Simulation summary

According to optB88-vdW//rev-vdW-DF2, CH3CH2I* dissociation to C2H5* and I* on Rh(111) with 1.9 preadsorbed methylcyclopentadienyl groups per nm² (periodic surface cell of 1.57 square nanometres) (remark: not checked against measurements) has a ΔE of reaction with adsorbates at infinite separation of -1.33 eV.
At the HSE06-D3(BJ)//r2SCAN+rVV10 level, the reaction O-Zr(NEtMe)3* + O3 → O-Zr(NEtMe)2(NMeCHMe-OOOH)* (oxidant's insertion; following O-H* + Zr(NEtMe)4 → O-Zr(NEtMe)3* + HNEtMe; the grafted Zr is bonded to one O and one OH of the surface) on α-cristobalite SiO2(101) with 4.9 single Si-OH groups per nm² (1.63 nm² simulation cell) (remark: not checked against measurements) shows a reaction energy relative to the separated reactants of -2.33 eV.
According to r2SCAN+rVV10//rev-vdW-DF2, the surface reaction Al(CH3)Cl* → AlCl* + CH3* on θ-phase CuAl2(101) (Al/Cu termination) (remark: this method puts whole depositions too far uphill) has a ΔE of reaction with adsorbates at infinite separation of -0.01 eV.
According to r2SCAN+rVV10//rev-vdW-DF2, Al(CH3)3* + ZrF4* → Al(CH3)3F* + ZrF3* on the Al-terminated (110) surface of D0₂₃ ZrAl3 (remark: this method puts whole depositions too far uphill) has a ΔE of reaction with adsorbates at infinite separation of 1.08 eV.
At the optB88-vdW//rev-vdW-DF2 level, the reaction Ir(cod)(Cp)* → Ir(cyclo[CCH2CH2CHCHCH2CH2CH])(Cp)* + H* on Ir(211) (cod: 1,5-cyclooctadiene) (remark: this method puts whole depositions too far uphill; an adsorbate's ring lies on the surface, and has nearly left its metal) shows a ΔE of reaction with adsorbates at infinite separation of -1.23 eV.
At the r2SCAN+rVV10//rev-vdW-DF2 level, CH3CH2I* → C2H5* + I* on Mo(110) precovered with 10.7 O/nm² (periodic surface cell of 1.12 square nanometres) (remark: not checked against measurements; the layer has a lower arrangement that the search missed) shows a ΔE of reaction with adsorbates at infinite separation of -1.59 eV.
At the r2SCAN+rVV10//rev-vdW-DF2 level, the reaction Al(Me-amd)(C2H5)2* → Al(C2H5)2* + Me-amd* on Al/Cu-terminated η2-CuAl(001) (axes b < c < a) (Me-amd: N,N'-dimethylacetamidinate) (remark: this method puts whole depositions too far uphill) shows a ΔE of reaction with adsorbates at infinite separation of -0.35 eV.
According to r2SCAN+rVV10, the reaction SiCl3* → SiCl2* + Cl* (decomposition of an adsorbed fragment; the group's Cl moves to a surface Ge atom that is two bonds from its site, and its Si atom bonds to a surface Ge atom that is two bonds from its site) at the two atoms of one dimer (Ge-SiCl3 and Ge-Cl) on otherwise unpassivated Ge(001)-(2×1) (2.56 nm² simulation cell) (remark: not checked against measurements) has a reaction energy to the product, at the best site found of 0.02 eV.
According to rev-vdW-DF2, the surface step SiH3OC(CH3)(CHC(CH3)(O))* → acac* + SiH3* on the Ni/Si-terminated NiSi(010) surface (axes b < a < c) (acac: acetylacetonate) (remark: not checked against measurements; a lower, chelated state may have been missed; a pose with a barely broken bond is lower) has a ΔE of reaction with adsorbates at infinite separation of -0.41 eV.